Relaxed structures from a DFT study of Al on Zn's site at the threading screw (c-type) dislocation in ZnO (P63mc)

They can include metastable forms and reference structures, such as a clean host or a free molecule. Learned potentials proposed many of the starting structures, and made any amorphous part.

The defect in the dipole's cell (AlO336Zn335), relaxed in r2SCAN:
672
Lattice="17.7143 -19.567 2.6031 20.9673 19.567 -2.603 0 0 10.4225" pbc="T T T"
O 27.648 12.121 -1.49
O 18.047 12.106 -1.398
O 16.45 14.874 -1.385
O 21.23 12.13 -1.266
O 24.444 12.13 -1.298
O 19.607 14.967 -1.158
Zn 14.757 10.234 -1.066
O 22.828 14.955 -1.104
Zn 16.401 7.476 -0.859
Zn 27.702 10.242 -0.913
Zn 16.377 12.984 -0.855
Zn 26.1 7.433 -0.774
Zn 18.007 10.236 -0.794
O 21.202 17.772 -0.837
Zn 19.62 7.437 -0.672
Zn 21.231 10.248 -0.679
Zn 24.469 10.247 -0.717
Zn 26.086 13.045 -0.707
Zn 18.003 4.65 -0.584
Zn 22.863 7.442 -0.643
Zn 22.842 13.048 -0.597
Zn 19.603 13.059 -0.648
Zn 24.514 4.637 -0.535
Zn 21.25 4.652 -0.481
Zn 17.954 15.854 -0.547
Zn 21.21 15.842 -0.405
Zn 19.637 1.88 -0.236
Zn 22.886 1.874 -0.222
O 5.114 4.648 -0.11
O 32.307 1.936 -0.031
Zn 24.446 -0.893 0.134
Zn 1.854 0.902 0.094
Zn 5.099 0.893 0.093
Zn 37.28 0.894 0.142
O 8.297 4.767 0.086
Zn 14.603 -0.884 0.183
Zn 8.303 0.849 0.189
O 9.764 2.121 0.171
O 34.02 4.661 0.223
Zn 27.644 -0.853 0.27
Zn 33.933 0.884 0.255
O 9.992 7.449 0.418
Zn 16.349 -3.657 0.519
Zn 6.718 3.664 0.501
O 11.452 -4.636 0.616
Zn 26.056 -3.67 0.56
O 11.647 4.638 0.602
O 11.598 10.249 0.567
O 30.977 -4.651 0.701
O 30.83 4.653 0.721
Zn 30.853 -1.565 0.849
Zn 11.538 1.54 0.751
O 13.218 7.458 0.784
Zn 13.13 -3.579 0.858
Zn 9.826 3.917 0.924
Zn 8.279 6.572 0.856
O 29.251 7.451 0.923
O 14.814 10.268 0.915
Zn 27.603 -6.588 0.951
Zn 29.15 -3.944 1.016
Zn 32.496 3.59 0.963
O 8.272 -4.608 1.087
O 13.446 1.989 1.079
O 14.841 4.691 1.134
O 16.433 7.465 1.12
O 27.632 10.247 1.066
O 16.4 13.107 1.12
Zn 11.563 -6.485 1.244
O 32.766 -1.989 1.167
O 9.95 -1.709 1.196
O 27.653 4.612 1.183
Zn 11.541 6.518 1.216
O 26.039 7.438 1.202
O 18.024 10.28 1.183
Zn 30.868 -6.53 1.328
O 29.327 1.718 1.312
O 19.622 7.438 1.307
O 22.835 7.443 1.337
O 21.223 10.273 1.3
O 24.431 10.273 1.261
O 19.61 13.111 1.331
O 26.031 13.094 1.275
Zn 9.948 -9.309 1.387
O 5.089 -4.614 1.401
O 18.005 4.607 1.397
O 24.458 4.615 1.45
Zn 30.924 6.509 1.359
Zn 13.142 9.33 1.384
O 22.819 13.092 1.381
O 17.976 15.94 1.432
Zn 9.966 -3.684 1.506
O 21.229 4.616 1.5
Zn 29.303 9.323 1.542
Zn 8.343 -6.503 1.614
O 6.698 -1.807 1.577
O 26.058 1.814 1.641
Zn 29.334 3.689 1.602
Zn 14.738 12.13 1.55
O 21.197 15.904 1.573
Zn 32.48 -3.829 1.745
O 3.479 -1.805 1.738
O 35.672 -1.754 1.722
O 16.362 1.768 1.659
O 19.602 1.805 1.746
Zn 13.152 3.823 1.652
Zn 27.7 6.512 1.713
Zn 14.76 6.582 1.651
Zn 16.371 9.344 1.702
Zn 27.658 12.088 1.748
O 22.842 1.81 1.76
Zn 26.062 9.312 1.803
Zn 17.971 12.14 1.833
Zn 16.307 14.956 1.81
Zn 17.981 6.516 1.9
Zn 19.599 9.322 1.888
Zn 22.833 9.325 1.926
Zn 24.443 12.126 1.932
Zn 6.748 -3.737 2.001
Zn 16.345 3.721 1.991
Zn 21.222 6.523 2.007
Zn 24.461 6.522 1.955
Zn 21.2 12.13 1.962
O 17.933 -0.993 2.083
O 21.208 -0.981 2.078
O 24.47 -0.985 2.123
O 1.85 0.986 2.078
O 5.118 0.987 2.082
O 37.256 1.005 2.125
Zn 26.104 3.742 2.069
Zn 19.552 14.94 2.074
Zn 22.811 14.918 2.125
Zn 3.494 -3.732 2.169
O 14.568 -1.05 2.217
O 8.347 1.015 2.191
Zn 19.596 3.733 2.175
Zn 22.849 3.734 2.194
O 27.69 -1.012 2.271
Zn 8.253 -0.923 2.272
Zn 11.057 -0.64 2.256
Zn 14.642 0.958 2.281
O 33.888 1.065 2.289
O 19.569 -14.917 2.44
O 19.58 -3.753 2.366
O 22.835 -3.754 2.391
Zn 5.109 -0.955 2.438
Zn 33.955 -0.956 2.366
Zn 30.378 0.612 2.38
Zn 27.591 0.921 2.358
Zn 21.162 17.703 2.384
O 16.299 -14.918 2.545
O 16.327 -3.753 2.498
Zn 1.866 -0.947 2.487
Zn 37.295 -0.941 2.493
Zn 17.97 0.947 2.452
Zn 21.218 0.949 2.488
Zn 24.456 0.954 2.48
O 6.743 3.755 2.491
O 17.955 -12.132 2.638
O 21.203 -12.123 2.603
O 19.584 -9.327 2.641
O 17.966 -6.53 2.61
O 21.205 -6.53 2.556
O 26.085 -3.759 2.552
O 24.421 -12.088 2.722
O 22.818 -9.313 2.674
O 24.455 -6.539 2.659
O 11.544 1.121 2.698
O 14.712 -12.115 2.841
O 16.35 -9.338 2.76
O 14.727 -6.567 2.816
O 13.079 -3.794 2.846
Zn 16.299 -1.804 2.849
Zn 19.573 -1.829 2.798
Zn 22.826 -1.83 2.824
O 30.864 -1.143 2.794
Zn 3.485 1.827 2.803
O 8.346 6.562 2.833
O 26.071 -9.345 2.864
O 27.676 -6.572 2.928
Zn 6.709 1.824 2.911
Zn 35.637 1.808 2.902
O 9.948 3.847 2.877
Zn 17.959 -15.885 3.017
Zn 21.195 -15.889 2.993
O 13.106 -9.311 3.025
O 29.277 -3.861 2.968
Zn 26.043 -1.831 2.97
O 32.445 3.787 2.951
O 9.989 9.31 3.019
Zn 17.977 -4.621 3.12
Zn 21.201 -4.625 3.064
Zn 5.093 4.629 3.111
Zn 14.725 -15.904 3.199
Zn 19.591 -13.086 3.186
Zn 22.806 -13.088 3.231
O 11.483 -12.107 3.152
Zn 19.596 -7.444 3.229
O 11.49 -6.501 3.225
Zn 24.425 -4.633 3.155
Zn 9.816 1.917 3.219
O 11.603 6.489 3.199
Zn 16.368 -13.087 3.299
Zn 17.993 -10.274 3.306
Zn 21.201 -10.265 3.266
Zn 22.807 -7.433 3.259
O 30.927 -6.502 3.311
Zn 14.777 -4.666 3.316
Zn 29.134 -1.94 3.31
O 30.854 6.524 3.346
Zn 24.398 -10.24 3.388
O 9.884 -9.305 3.365
Zn 16.394 -7.456 3.352
Zn 26.006 -7.469 3.449
Zn 13.195 -1.929 3.405
Zn 8.251 4.677 3.391
Zn 34.129 4.665 3.436
O 13.209 9.285 3.364
Zn 14.771 -10.251 3.498
Zn 27.574 -4.688 3.475
O 9.759 -3.834 3.475
Zn 32.54 1.924 3.492
O 29.248 9.323 3.523
O 14.818 12.103 3.527
Zn 13.15 -13.073 3.567
Zn 27.643 -10.249 3.643
Zn 13.167 -7.437 3.649
O 8.245 -6.543 3.594
O 13.148 3.584 3.621
O 29.157 3.84 3.59
O 14.795 6.455 3.626
Zn 9.926 7.44 3.637
O 32.47 -3.585 3.713
O 27.617 6.552 3.695
O 16.415 9.282 3.679
O 27.627 12.115 3.727
Zn 11.556 -10.244 3.803
Zn 29.248 -7.442 3.756
Zn 11.541 -4.61 3.814
O 26.024 9.325 3.782
Zn 11.541 10.249 3.801
O 18.024 12.113 3.809
O 16.431 14.941 3.782
Zn 11.478 4.634 3.855
Zn 30.91 4.646 3.873
O 18.011 6.462 3.878
O 24.433 6.476 3.937
O 19.625 9.29 3.866
O 22.831 9.304 3.906
O 21.224 12.127 3.943
O 24.434 12.145 3.911
Zn 9.947 -7.443 4.012
Zn 30.806 -4.646 3.951
O 6.666 -3.645 3.99
O 11.341 -1.384 3.964
O 16.384 3.645 3.969
O 21.226 6.479 3.985
Zn 13.127 7.433 4.032
O 3.45 -3.669 4.149
O 30.748 1.339 4.097
O 26.051 3.648 4.062
Zn 29.301 7.464 4.135
Zn 14.753 10.236 4.147
O 19.607 14.951 4.057
O 22.831 14.959 4.106
O 19.607 3.675 4.154
O 22.829 3.673 4.174
Zn 9.548 -2.137 4.346
O 8.165 -0.792 4.252
O 14.627 0.841 4.281
O 27.554 0.795 4.338
Zn 12.788 1.726 4.336
Zn 14.697 4.607 4.326
Zn 16.357 7.428 4.348
Zn 27.682 10.24 4.308
Zn 16.361 13.045 4.321
Zn 8.263 -4.755 4.369
Zn 32.082 -1.737 4.435
O 5.04 -0.875 4.417
O 33.914 -0.796 4.367
O 17.95 0.89 4.429
Zn 28.923 2.139 4.434
Zn 26.046 7.482 4.442
Zn 17.981 10.236 4.407
O 21.21 17.764 4.366
O 1.822 -0.883 4.466
O 37.248 -0.87 4.469
O 21.201 0.892 4.467
O 24.419 0.876 4.46
Zn 27.628 4.763 4.451
Zn 19.592 7.436 4.535
Zn 21.213 10.246 4.532
Zn 24.444 10.267 4.495
Zn 26.075 13.061 4.506
Zn 5.088 -4.649 4.626
Zn 17.951 4.636 4.63
Zn 22.834 7.45 4.569
Zn 19.592 13.043 4.561
Zn 22.83 13.053 4.614
Zn 21.211 4.654 4.73
Zn 24.454 4.651 4.678
Zn 17.957 15.824 4.675
O 16.358 -1.873 4.838
O 19.606 -1.874 4.78
O 22.87 -1.878 4.806
O 3.501 1.876 4.785
Zn 16.255 1.855 4.791
Zn 21.209 15.837 4.8
Zn 6.66 -1.867 4.897
Zn 35.559 -1.837 4.852
O 6.802 1.862 4.896
O 35.648 1.905 4.895
O 17.945 -15.806 4.998
O 21.202 -15.815 4.974
O 21.227 -4.649 5.045
Zn 3.446 -1.873 4.973
O 26.166 -1.869 4.956
Zn 19.566 1.875 4.967
Zn 22.814 1.876 4.997
Zn 26.027 1.865 4.963
O 24.495 -4.651 5.139
O 17.971 -4.647 5.1
O 10.132 1.879 5.149
O 5.138 4.64 5.094
O 14.685 -15.801 5.185
O 19.592 -13.036 5.165
O 22.831 -13.032 5.212
O 21.216 -10.237 5.246
O 19.598 -7.443 5.208
O 22.846 -7.434 5.238
O 29.498 -1.891 5.242
O 16.344 -13.034 5.278
O 17.983 -10.256 5.284
O 16.381 -7.481 5.33
O 14.791 -4.762 5.296
Zn 17.989 -0.887 5.305
Zn 21.232 -0.9 5.306
Zn 1.868 0.907 5.305
Zn 5.134 0.896 5.31
Zn 37.299 0.903 5.342
Zn 17.946 -17.733 5.425
O 24.451 -10.229 5.365
O 26.089 -7.457 5.425
O 27.746 -4.663 5.445
O 13.324 -2.113 5.38
Zn 24.49 -0.898 5.353
Zn 14.787 -0.841 5.399
Zn 8.479 0.888 5.394
O 8.402 4.646 5.361
O 14.729 -10.231 5.477
Zn 27.833 -0.904 5.479
Zn 34.091 0.872 5.471
O 32.64 2.277 5.546
O 33.966 4.727 5.496
O 13.112 -13.018 5.556
O 13.101 -7.443 5.632
Zn 19.606 -3.675 5.599
Zn 22.844 -3.684 5.62
O 10.005 7.437 5.617
Zn 19.586 -14.94 5.672
O 29.337 -7.466 5.736
Zn 16.371 -3.657 5.71
Zn 6.735 3.661 5.73
Zn 16.36 -14.941 5.773
Zn 21.204 -12.118 5.834
O 11.498 -10.24 5.784
Zn 17.998 -6.476 5.836
Zn 21.214 -6.478 5.791
O 11.444 -4.63 5.812
Zn 26.077 -3.671 5.795
O 11.635 4.635 5.828
O 11.6 10.238 5.781
Zn 17.996 -12.133 5.87
Zn 19.603 -9.298 5.873
Zn 22.811 -9.287 5.911
Zn 24.443 -6.479 5.895
O 30.968 -4.661 5.924
O 30.972 4.617 5.911
Zn 14.79 -12.106 6.049
Zn 24.398 -12.101 5.969
Zn 16.405 -9.326 5.995
O 9.877 -7.447 5.995
Zn 11.549 -1.531 5.958
O 13.206 7.433 6.008
Zn 26.039 -9.313 6.095
Zn 14.815 -6.564 6.068
Zn 27.663 -6.504 6.146
Zn 13.265 -3.907 6.133
Zn 30.872 1.462 6.059
Zn 9.956 3.583 6.069
Zn 8.332 6.489 6.051
O 29.253 7.461 6.123
O 14.813 10.242 6.125
Zn 29.294 -3.602 6.159
Al 32.576 3.894 6.234
Zn 13.169 -9.306 6.255
O 8.251 -4.683 6.345
O 9.641 -1.982 6.289
O 14.819 4.607 6.299
O 16.418 7.431 6.325
O 27.65 10.284 6.288
O 16.45 13.013 6.301
Zn 11.564 -12.103 6.378
Zn 11.553 -6.506 6.427
O 13.139 1.711 6.407
O 28.996 2.006 6.381
O 27.658 4.702 6.431
O 26.032 7.474 6.422
O 18.034 10.234 6.385
O 32.474 -1.733 6.496
Zn 11.526 6.489 6.453
O 19.628 7.424 6.515
O 22.841 7.44 6.549
O 21.232 10.265 6.512
O 24.435 10.285 6.474
O 19.629 13.09 6.542
O 26.052 13.108 6.486
Zn 9.953 -9.313 6.595
Zn 30.854 -6.511 6.568
O 5.087 -4.599 6.607
O 18.007 4.61 6.614
Zn 30.923 6.554 6.554
Zn 13.142 9.308 6.593
O 22.835 13.093 6.593
Zn 13.123 3.689 6.717
O 21.241 4.612 6.711
O 24.472 4.611 6.659
Zn 14.754 12.107 6.742
O 18.021 15.925 6.664
Zn 32.452 -3.715 6.809
O 35.71 -1.81 6.845
O 16.39 1.809 6.789
Zn 14.747 6.505 6.824
Zn 29.313 9.341 6.754
O 21.234 15.898 6.78
Zn 8.332 -6.57 6.861
Zn 9.939 -3.814 6.862
O 6.725 -1.761 6.87
O 19.611 1.809 6.95
O 26.092 1.773 6.937
Zn 16.369 9.312 6.903
O 3.484 -1.798 6.955
O 22.854 1.805 6.979
Zn 29.308 3.816 6.966
Zn 27.689 6.592 6.97
Zn 26.073 9.351 7.024
Zn 18.012 12.079 7.046
Zn 17.981 6.519 7.109
Zn 19.615 9.303 7.1
Zn 22.846 9.323 7.139
Zn 24.466 12.14 7.145
Zn 16.434 14.804 7.061
Zn 6.746 -3.713 7.201
Zn 16.344 3.741 7.212
Zn 21.23 6.518 7.219
Zn 24.467 6.52 7.169
Zn 21.225 12.12 7.176
O 17.969 -0.983 7.293
O 21.235 -0.98 7.289
O 24.506 -0.994 7.336
O 1.873 0.986 7.288
O 5.15 0.999 7.294
O 37.293 0.99 7.328
Zn 26.122 3.725 7.268
Zn 19.606 14.915 7.284
Zn 22.848 14.918 7.337
O 17.942 -17.678 7.407
Zn 3.494 -3.726 7.385
O 14.742 -1.012 7.401
O 34.086 1.004 7.445
O 8.516 1.054 7.43
Zn 19.604 3.735 7.381
Zn 22.862 3.732 7.41
Zn 8.447 -0.952 7.493
O 27.863 -1.047 7.509
Zn 12.03 0.646 7.467
Zn 14.835 0.927 7.484
O 19.6 -3.75 7.58
O 22.853 -3.759 7.6
Zn 34.153 -0.946 7.553
Zn 31.343 -0.692 7.554
Zn 17.981 0.959 7.649
Zn 27.794 0.953 7.582
Zn 21.241 17.692 7.603
O 19.577 -14.916 7.653
O 16.347 -3.751 7.701
Zn 37.306 -0.956 7.688
Zn 1.867 -0.946 7.698
Zn 5.116 -0.941 7.662
Zn 24.471 0.944 7.706
Zn 21.224 0.95 7.699
O 6.758 3.755 7.71
O 16.294 -14.905 7.758
O 17.969 -12.13 7.85
O 21.219 -12.13 7.814
O 17.978 -6.532 7.817
O 21.218 -6.535 7.769
O 26.103 -3.758 7.773
O 24.461 -12.132 7.944
O 19.596 -9.33 7.852
O 22.836 -9.328 7.888
O 24.463 -6.537 7.874
O 11.545 -1.118 7.905
O 14.74 -12.089 8.031
O 16.366 -9.33 7.972
O 14.75 -6.557 8.045
Zn 19.604 -1.825 8.014
Zn 22.856 -1.835 8.03
O 30.917 1.101 7.981
Zn 3.51 1.832 8.01
O 32.544 3.849 8.014
O 8.36 6.566 8.027
O 26.078 -9.351 8.072
O 27.697 -6.582 8.121
O 13.143 -3.844 8.086
O 29.342 -3.806 8.147
Zn 16.381 -1.819 8.122
Zn 26.125 -1.814 8.123
Zn 6.787 1.808 8.061
O 10.008 3.796 8.058
Zn 17.961 -15.878 8.227
Zn 21.208 -15.887 8.202
O 13.113 -9.302 8.235
Zn 35.727 1.813 8.189
O 9.983 9.306 8.231
Zn 17.998 -4.625 8.321
Zn 21.22 -4.629 8.276
Zn 5.107 4.619 8.332
Zn 14.734 -15.9 8.396
Zn 19.604 -13.086 8.4
Zn 22.821 -13.097 8.446
O 11.488 -12.081 8.362
Zn 19.608 -7.446 8.44
O 11.491 -6.485 8.411
Zn 24.446 -4.629 8.377
Zn 13.274 -1.911 8.427
O 11.601 6.5 8.435
Zn 16.381 -13.075 8.513
Zn 18.005 -10.273 8.521
Zn 21.213 -10.27 8.479
Zn 22.821 -7.443 8.469
O 30.927 -6.517 8.548
Zn 32.644 1.887 8.488
Zn 8.31 4.667 8.528
O 30.874 6.478 8.528
Zn 24.42 -10.271 8.592
O 9.886 -9.278 8.577
Zn 16.415 -7.456 8.578
Zn 26.024 -7.469 8.645
Zn 14.841 -4.669 8.602
Zn 27.641 -4.682 8.609
Zn 9.892 1.933 8.618
O 13.21 9.299 8.573
Zn 14.786 -10.228 8.712
Zn 29.214 -1.95 8.712
O 13.329 3.835 8.687
Zn 34.226 4.688 8.698
O 29.259 9.291 8.732
O 14.83 12.097 8.725
Zn 13.188 -12.961 8.798
Zn 13.171 -7.425 8.85
O 8.298 -6.449 8.837
O 32.647 -3.836 8.78
O 9.944 -3.578 8.832
O 14.847 6.542 8.805
Zn 27.644 -10.267 8.852
O 29.355 3.585 8.926
O 27.679 6.456 8.942
Zn 9.923 7.437 8.858
O 16.436 9.315 8.883
Zn 11.558 -10.214 9.022
Zn 29.248 -7.453 8.977
Zn 11.547 4.614 9.026
O 26.051 9.293 9
Zn 11.537 10.239 9.01
Zn 11.614 -4.625 9.066
Zn 30.873 -4.631 9.126
O 18.033 6.474 9.091
O 24.46 6.467 9.147
O 19.643 9.288 9.08
O 22.845 9.299 9.117
Zn 9.966 -7.419 9.245
O 6.709 -3.639 9.18
O 11.744 1.381 9.179
O 16.424 3.648 9.202
O 26.102 3.649 9.247
Zn 31.005 4.633 9.172
O 21.249 6.477 9.197
Zn 13.143 7.443 9.224
O 31.06 -1.369 9.281
O 3.487 -3.67 9.364
O 19.644 3.675 9.361
O 22.87 3.675 9.388
Zn 29.336 7.435 9.37
Zn 8.395 -4.598 9.537
Zn 10.306 -1.717 9.548
O 8.465 -0.835 9.493
O 34.227 -0.782 9.533
O 14.92 0.795 9.465
Zn 6.737 -7.422 9.558
Zn 32.855 -2.141 9.648
O 5.139 -0.884 9.64
O 27.847 0.844 9.583
O 18.045 0.88 9.629
Zn 13.537 2.139 9.558
Zn 27.777 4.605 9.631
Zn 14.825 4.757 9.581
O 1.887 -0.888 9.677
O 37.352 -0.871 9.668
O 21.261 0.893 9.679
O 24.514 0.889 9.684
Zn 29.683 1.711 9.654
Zn 5.142 -4.631 9.84
O 19.576 -1.872 9.996
O 22.838 -1.878 10.012
Zn 6.836 -1.848 10.001
O 3.478 1.878 9.992
O 16.279 -1.859 10.107
O 26.083 -1.88 10.111
O 6.729 1.877 10.051
Zn 16.425 1.872 10.109
Zn 26.199 1.852 10.067
O 17.959 -15.809 10.206
O 21.212 -15.81 10.181
Zn 3.523 -1.87 10.177
Zn 35.742 -1.866 10.17
O 35.6 1.872 10.169
O 17.94 -4.641 10.304
O 21.205 -4.649 10.256
O 14.72 -15.815 10.37
O 19.587 -13.031 10.377
O 22.826 -13.042 10.424
O 19.578 -7.438 10.42
O 22.826 -7.44 10.448
O 24.462 -4.657 10.357
O 12.95 -1.878 10.358
O 16.341 -13.027 10.491
O 17.966 -10.239 10.499
O 21.204 -10.239 10.457
Zn 17.947 -0.89 10.522
Zn 21.206 -0.899 10.517
Zn 17.972 -17.736 10.637
O 24.433 -10.247 10.568
O 26.044 -7.503 10.624
O 16.339 -7.438 10.554
O 27.631 -4.789 10.588
O 14.682 -4.645 10.571
O 14.726 -10.222 10.689
O 29.088 -2.147 10.685
O 13.128 -12.999 10.765
O 13.084 -7.438 10.829
Zn 19.584 -3.676 10.808
Zn 22.821 -3.681 10.832
Zn 19.597 -14.937 10.882
Zn 16.383 -14.933 10.985
Zn 21.204 -12.12 11.046
O 11.494 -10.244 10.998
O 29.321 -7.468 10.961
Zn 21.2 -6.479 11
Zn 17.993 -12.119 11.082
Zn 19.596 -9.294 11.085
Zn 22.805 -9.293 11.117
Zn 17.982 -6.468 11.054
Zn 24.425 -6.487 11.099
Zn 24.403 -12.121 11.167
Zn 16.389 -9.292 11.208
O 9.885 -7.44 11.221
Zn 14.801 -12.088 11.289
Zn 26.017 -9.347 11.306
Zn 14.758 -6.484 11.264
Zn 13.164 -9.294 11.468
Zn 11.569 -12.108 11.598
O 17.927 -17.686 12.62
